Computed values

[r2SCAN+rVV10] monoclinic C9H5CrFO3 (space group P2_1/c): mean Bader basin volume (Cr) = 9.0 Å³, mean Bader basin volume (H) = 5.8 Å³, mean Bader basin volume (C) = 10.2 Å³, mean Bader basin volume (O) = 19.2 Å³, mean Bader basin volume (F) = 16.0 Å³
[r2SCAN] orthorhombic Ga2La3Rh (space group Pnma): mean Bader basin volume (La) = 26.6 Å³, mean Bader basin volume (Rh) = 24.4 Å³, mean Bader basin volume (Ga) = 30.0 Å³